Computed values

- sulfur ad-atom on a single freestanding sheet of 2H-phase MoSe2: HSE (remark: the defect holds the carrier little better than the perfect sheet does; such values missed their lab check) E(0/-) - E_VBM 2.23 eV, E_CBM - E(0/-) -0.25 eV, defect level ε(0/-1) with respect to the vacuum level -3.49 eV
- gas-phase reaction Pt(MeCp)(CH3)3 → Pt(MeCp)(CH3)2 + CH3: a collision-limit estimate on ωB97M(2)//PBE0-D3(BJ) with Lindemann falloff (remark: not checked against measurements) log10(k_max / s⁻¹) at 300 °C in 100 Pa N2, with k_max an upper bound on the rate constant -2.1
- atomic H on the stepped Mo(321) surface, least strongly bound atom of the H adlayer (10.8 nm⁻², 6 per cell), lowest-energy site, other adatoms remaining on the surface: rev-vdW-DF2 H height above the topmost atoms of the clean surface 0.04 Å, minimum H–Mo interatomic distance 1.93 Å, shortest distance from this hydrogen atom to another hydrogen atom of the layer 2.73 Å, q_Bader(H) -0.42 e
- elementary step *AlH(N(CH3)3) → *AlH + *N(CH3)3 on the (111) surface of iridium: rev-vdW-DF2 (remark: this method missed its lab check; a bond is so stretched that an adsorbate may be little more than its pieces; the barrier may be far too high, as the path may not begin at the reactant's lowest pose) Ea from the adsorbed reactant 1.39 eV
- a-InGaO (In:Ga = 3:1), O atom (neighbours In at 2.11 Å (which has 5 O), In at 2.12 Å (6 O), In at 2.21 Å (6 O), In at 2.45 Å (6 O)), quenched structure 2, no defects, broadening of 1 eV, energy axis shifted so the ZnO peak matches experiment: r2SCAN with a full core hole (remark: such values missed their lab check; a learned potential made the glass) oxygen K-edge photoabsorption onset (defined by σ reaching 0.25 Mb) 531.44 eV, center of mass of the O K-edge XAS spectrum between 528 and 548 eV 538.15 eV, photon energy of the 1st of 2 absorption maxima at the oxygen K edge 533.2 eV, O K-edge XAS peak position (peak 2 of 2) 539.2 eV
- an extra Mo atom in organosilicate glass (SiCOH) with CH2 as a quarter of its bridges, charge +3, Fermi level at mid-gap, mean over cells' lowest sites: DD-PBE0 on r2SCAN geometries (remark: not checked against measurements; the glass is a bond-switching model) solution energy (atomic Mo reference) 3.54 eV
- gas-phase ion-pair formation e⁻ + TaCl4(OMe) → TaCl4⁻ + OCH3⁺ (rearranged) + e⁻: r2SCAN-D4//ωB97X-D3(BJ) (remark: not checked against measurements; a ground state's spin is unsure) thermochemical reaction threshold ΔE(0 K) 9.76 eV
- Cl dopant at the O site of amorphous Ga-Zn-O with cation ratio Ga:Zn = 1:5, 3-fold O site, pre-defect distances 1.80/1.82 Å to Ga and 1.96 Å to Zn: HSE06 (relaxed in HSE06) (remark: a learned potential made the glass; not checked against measurements; one site in one model) reaction energy for filling the oxygen vacancy with ½Cl2 (charge state 0 → +1, Fermi level at the CBM, negative if favorable) -0.50 eV, reaction energy for filling the oxygen vacancy with ½Cl2 (charge state +2 → +1, Fermi level at the CBM, negative if favorable) -2.16 eV
- CHCHC/γ-TiAl(110) (Al-terminated): optB88-vdW//rev-vdW-DF2 (remark: the same calculation in rev-vdW-DF2 missed its lab check) formation energy ΔEf with respect to gaseous CH4 and H2 3.22 eV
- missing O atom near the interface of an Al2O3 film on Al0.25Ga0.75N(0001), depth 0.8 Å in a-Al2O3 from interface 1 with the Ga face (0001) of Al0.25Ga0.75N: HSE (remark: one site in one model; a metastable level; a nearby site is lower; a lower state of another sort isn't counted; a lower structure may be missing; this method missed its lab check) E(+2/+1) − EV, with EV of Al0.25Ga0.75N 2.42 eV
- near-interfacial V_O in an amorphous Hf0.5Zr0.5O2/SiO2 bilayer, both layers amorphous, 0.3 Å into the amorphous Hf0.5Zr0.5O2 from interface 1, total charge +1, reaction: H in the O vacancy → the vacancy + H on a nearby anion: HISS (remark: one path at one site in one model; an end point may not be fully relaxed; the products have a lower arrangement; not checked against measurements) Ea,rev 0.13 eV, reaction energy ΔEr (EFS − EIS) 2.20 eV
- polar orthorhombic Hf0.5Zr0.5O2 (space group 29) with cation-site Sc at 12.5% and compensating O vacancies on 3.12% of the O sublattice, (111) film, 0% epitaxial strain, one Hf14Zr14Sc4O62 SQS supercell: r2SCAN+rVV10 V/N_cation 33.49 Å³, d_polar, anion average, referenced to fluorite sites 0.218 Å, mean biaxial stress (tension positive) 0.6 GPa
- Ga2O3 with an amorphous structure, Ga atom (bonded to 4 O at 1.81 to 1.86 Å) (the higher in coupling of 2 such), non-defective cell, melt-quench realization 4: r²SCAN (remark: such values missed their lab check; a learned potential made the glass) ⁷¹Ga quadrupolar coupling constant C_Q 9.7 MHz, asymmetry parameter of the nuclear quadrupole interaction 0.70
- Ir6Sn5B2 [P-62m, No. 189], r²SCAN geometry: HSE06 + Boltzmann transport with a constant mean free path (remark: the same calculation in r2SCAN missed its lab check) ordinary Hall coefficient for B ∥ a and ωcτ ≪ 1 at 295 K (RH < 0 for electrons) 2.71 ×10⁻¹⁰ m³/C, RH (ordinary, B → 0, B ∥ c, T = 295 K, negative if electron-like) 0.431 ×10⁻¹⁰ m³/C, direction-averaged ordinary low-field Hall coefficient RH at 295 K (negative for electrons) 1.95 ×10⁻¹⁰ m³/C
- gaseous RhH(CO)2, name: dicarbonylhydridorhodium: PBE0-D3(BJ)//ωB97X-D3(BJ) (remark: not checked against measurements) vertical ionization energy 8.26 eV, adiabatic ionization potential 8.07 eV, vertical electron affinity 1.00 eV, EA_ad 1.26 eV, first VDE of the corresponding monoanion 1.88 eV
- hydroxylated m-HfO2(001) slab with 7.6 bridge-bonded OH per nm² of surface, Cl atom (in Cl3Hf; bonded to Hf; one of 2 alike) of the adsorbed product of the step O-H* + HfCl4 → O-HfCl3* + HCl, θ = 0.95 nm⁻²: PBEsol ΔSCF on r2SCAN+rVV10 geometries (remark: not checked against measurements; the product may have lower forms) Cl 2p3/2 XPS chemical shift referenced to the Cl atom bonded to Hf in the free HfCl4 molecule -2.78 eV